Within r2SCAN, the 180° domain wall on (100) in polar orthorhombic (Pca21) HfO2 (with the tetragonal pattern reversed and the polar layers in register) (remark: not checked against measurements) is found to have a DW energy of 299.2 mJ/m², a barrier to translate the whole wall by one step with each O remaining in its original cation tetrahedron of 999.7 mJ/m² and a polarisation jump ΔP across the wall, oxygen not leaving its cation tetrahedron of 104.2 μC cm⁻².

Within scalar-relativistic MP2, an isolated neutral B–W atom pair (collision: head-on, energy: CM frame, electronic state: lowest found) (remark: not checked against measurements; lacks spin-orbit coupling, which matters here) is found to have a minimum internuclear distance at a collision energy of 1 eV of 1.438 Å, a minimum internuclear distance at a collision energy of 3 eV of 1.375 Å, a minimum internuclear distance at a collision energy of 10 eV of 1.238 Å, a minimum internuclear distance at a collision energy of 30 eV of 1.048 Å, a minimum internuclear distance at a collision energy of 100 eV of 0.819 Å and a minimum internuclear distance at a collision energy of 300 eV of 0.613 Å.

Within ωB97M-V//ωB97X-D3(BJ), the gas-phase dissociation SiHCl2Br → SiCl2Br + H (remark: not checked against measurements) is found to have a BDE(0 K) of 3.87 eV.

Within r2SCAN+rVV10//rev-vdW-DF2, the bond scission of adsorbed CH₂CC(O)CHCCC that gives CHCC(O)CHCCC* and H* on iridium (211) (remark: the same calculation in rev-vdW-DF2 missed its lab check) is found to have an energy barrier for the surface reaction from the adsorbed initial state of 0.83 eV.

gaseous NiH (name: nickel monohydride) was studied in binary-encounter-Bethe (BEB) theory on Hartree-Fock orbitals with an ωB97M-V threshold (remark: not checked against measurements; Hartree-Fock's electronic state may differ from DFT's), where its Maxwellian-averaged ionization rate coefficient at an electron temperature of 2 eV equals 2.7e-16 m³/s, its Maxwellian-averaged ionization rate coefficient at an electron temperature of 3 eV equals 1.7e-15 m³/s, its Maxwellian-averaged ionization rate coefficient at an electron temperature of 5 eV equals 8.2e-15 m³/s and its Maxwellian-averaged ionization rate coefficient at an electron temperature of 10 eV equals 3.4e-14 m³/s.

The reaction H(surface) + HF(g) → F(surface) + H2(g) on Si(111):H, one H on each top Si atom, after substituting F for 0.9 H per nm² (in-plane supercell area: 1.15 nm2) was studied in rev-vdW-DF2//r2SCAN+rVV10 (remark: r2SCAN+rVV10 missed its lab check on metals), where its cumulative average reaction energy up to this coverage, starting from zero equals -0.98 eV.

an extra Sn atom in amorphous Ta50C25N25 (relaxed from the largest voids, mean over sites) was studied in PBEsol on r2SCAN geometries (remark: not checked against measurements; a learned potential made the glass; the glass settled further at some sites), where its E_sol (ref. bulk Sn) equals 1.72 eV.

Within HSE06 + transition-state theory with r2SCAN prefactors, interstitial H in a non-crystalline In-Ga-Zn mixed oxide (In:Ga:Zn = 10:1:1 by moles of metal) (averaged across samples) (remark: a learned potential made the glass; the activation energy is too high, to judge by measurements) is found to have a log10 of the defect diffusion coefficient in cm²/s at 100 °C, with the Fermi level at the CBM and trapping at charge -1 of -20.3, a log10 of the defect diffusion coefficient in cm²/s at 200 °C, with the Fermi level at the CBM and trapping at charge -1 of -16.2, a log10 of the defect diffusion coefficient in cm²/s at 300 °C, with the Fermi level at the CBM and trapping at charge -1 of -13.5 and a log10 of the defect diffusion coefficient in cm²/s at 400 °C, with the Fermi level at the CBM and trapping at charge -1 of -11.7.

Ru_3 on single-layer WSe₂ (unreacted with the surface) was studied in PBEsol (remark: the same calculation in r2SCAN+rVV10 missed its lab check; the flat form isn't level), where its energy of the heaped or upright form less the flat-lying form equals -0.60 eV.

Within r2SCAN, the single Shockley stacking fault (1SSF) (4,2) on the (0001) plane of SiC (space group P6₃mc) (polytype 6H, Zhdanov numbers along the outward normal of the Si face, one fault per 45 Å) (remark: not checked against measurements; a shift away from the gap comes only from the repetition) is found to have a calculated narrowing of the energy gap Eg of 0.194 eV, a valence band maximum relative to that of the perfect crystal of -0.005 eV and a conduction band offset relative to the perfect crystal (positive upward) of -0.199 eV.

The reaction Ru(PhEt)(Et-chd) → Ru(PhEt)* + Et-chd (Ru(PhEt)(Et-chd) = (1-ethyl-1,4-cyclohexadiene)(ethylbenzene)ruthenium) at a full inhibitor layer of bis(dimethylamino)dimethylsilane (bound by SiMe2(NMe2)2 + H* → SiC4H12N* + C2H7N; 0.7 per nm²) on SiOCH, modeled as methylated amorphous SiO₂ with 2.8 Si-CH₃ and 1.4 OH per nm² (1.45 nm² periodic slab model) was studied in r2SCAN+rVV10 (remark: not checked against measurements; a spectator ligand has slipped on or left its metal; one patch of a glass that a learned potential made; the slab may have a lower form), where its reaction energy from the separated reactants to the separated products equals 3.29 eV.

gaseous HfOBr2⁻ (doublet, anion of: dibromooxohafnium) was studied in ωB97X-D3(BJ), where its Hf partial atomic charge (Hirshfeld) equals 0.28 e, its O partial atomic charge (Hirshfeld) equals -0.57 e, its Hirshfeld atomic charge of each Br equals -0.35 e, its unpaired spin population on hafnium from Hirshfeld analysis equals 0.93, its unpaired spin population on oxygen from Hirshfeld analysis equals 0.00 and its Hirshfeld spin population on each Br atom equals 0.03.